Simulation summary

formula & symmetry & system & functional & remark & result \\
\hline
Ca2Pt2Cd & Immm & r2SCAN structure, axes a < b < c & r2SCAN + spin-orbit coupling & - & ballistic conductance per unit area across the (001) plane 0.339 ×10¹⁵ S/m²; ballistic conductance per unit area across the (100) plane 0.536 ×10¹⁵ S/m²; ballistic conductance per unit area across the (010) plane 0.477 ×10¹⁵ S/m²; ballistic conductance per unit area across the (110) plane 0.523 ×10¹⁵ S/m²; ballistic conductance per unit area across the (101) plane 0.533 ×10¹⁵ S/m²; ballistic conductance per unit area across the (011) plane 0.447 ×10¹⁵ S/m² \\
Σ13 (31-40) twin boundary in WC-type TaN & - & - & r2SCAN & a lower structure may exist & maximum interstitial hole radius (hole center to nearest nucleus) 2.16 Å \\
amorphous indium zinc oxide with an atomic In:Zn ratio of 1:1 & - & Zn atom (bonded to 4 O at 1.91 to 2.10 Å), melt-quench model no. 2, without defects & r2SCAN with semicore states & such values missed their lab check; a learned potential made the glass & ⁶⁷Zn NMR quadrupolar coupling parameter C_Q -22.9 MHz \\
a-InGaZnO (In:Ga:Zn = 4:1:1) & - & In atom (with a share of the trapped electrons; neighbours O at 2.07, 2.21, 2.24 and 2.33 Å; nearest metal In at 2.84 Å; 2.47 Å from the defect) at interstitial H (charge -1; as a hydroxyl; nearest metals In at 2.4 Å, In at 2.5 Å, In at 2.8 Å, In at 2.9 Å and In at 2.9 Å) & r2SCAN & a learned potential made the glass; it may ionize in a larger cell; metals trap two of the electrons, and in HSE06 such forms are almost never as stable as charge +1; includes a lasting rearrangement of the glass & additional s electron count in the atom's sphere compared with its defect-free value 0.10 \\
CoSi2 & Fm-3m & Au migration by the vacancy mechanism, on Si's site, paired with a vacancy of Si & RPBE on r2SCAN geometries & the same calculation in r2SCAN missed its lab check & Ea for diffusion at constant cv 0.40 eV \\
gaseous BCl2(dmp) & - & dmp: 3-dimethylaminopropyl & PBE0-D3(BJ) & - & permanent dipole moment 6.01 D; E(HOMO) -7.58 eV; computed HOMO–LUMO gap 7.13 eV; ZPVE 468.0 kJ mol⁻¹; standard molar entropy at 298 K 407 J/(mol K); strongest IR band position (harmonic) 808 cm^-1 \\
bulk NiO & Fm-3m & etch reaction NiO(s) + 2 Hhfac(g) → Ni(hfac)2(g) + H2O(g) & r2SCAN+rVV10 & a structure isn't fully relaxed; another spin state is close in energy & overall reaction energy, normalised to the number of atoms removed 0.18 eV \\
gaseous SnCl4(NCMe)⁺ & - & doublet, cation of: (acetonitrile)tetrachlorotin & ωB97X-D3(BJ) & - & zero-point energy 1.421 eV \\
4H-SiC & - & S incorporated on the Si sublattice, Si(k) site, total magnetization 0 μ_B (q = +2) and 1 μ_B (q = +1) & HSE06 & the same atoms are lower as another defect; such energies were too low in their lab check & vertical optical ionization energy, electron to the conduction band, initial charge state +1 2.34 eV; Eem^vert (h⁺ capture, initial q = +1) 0.80 eV \\
InGaZnO4 (amorphous, bare surface) & - & Ta atom (bonded to 5 Cl, and to O of the surface) of intact adsorbed TaCl5, surface coverage 0.86 nm⁻² & PBEsol ΔSCF on r2SCAN+rVV10 geometries & not checked against measurements; one small patch, and a learned potential made the glass; partly dissociated, with a bond stretched by over 18%; a bond of the surface opens; less sure, as electrons probably drifted into a level that the hole pulls down; less sure for a transition metal in a compound & XPS chemical shift of Ta 4f7/2 vs. Ta bonded to 5 Cl in TaCl5(g) -1.14 eV \\
Cd on Sn's site in free-standing monolayer 1T-SnS2 & - & - & r2SCAN+rVV10 + spin-orbit coupling & one charge is never the lowest in HSE06 (negative U); such values missed their lab check & (0/-) CTL above the VBM 1.07 eV; (0/-) CTL below the CBM 0.88 eV; defect level ε(0/-1) with respect to the vacuum level -6.04 eV; (-/2-) CTL above the VBM 1.69 eV; (-/2-) CTL below the CBM 0.27 eV; defect level ε(-1/-2) with respect to the vacuum level -5.42 eV \\
hydrogenated amorphous silicon carbonitride (SiCN:H) with 39% H (modelled as Si36N22C28H54) & - & one H2O molecule, at one cell's bottleneck, centred 2 Å from the nearest atom of the undisturbed glass, closest contact H to H 1.92 Å, at the transition state & r2SCAN+rVV10 & the glass is a bond-switching model; for the intact gas, which may also react with the glass & q_Bader(molecule) -0.03 e; largest bond distance within the molecule 0.968 Å; largest single-atom displacement of the glass network 0.29 Å; deformation energy of the glass 0.08 eV \\